DFT results

- gas-phase dissociative electron attachment e⁻ + SiMe(NMe2)3 → Si(NMe2)3 + CH3⁻: PBE0-D3(BJ)//ωB97X-D3(BJ) (remark: not checked against measurements) thermochemical threshold at 0 K 3.85 eV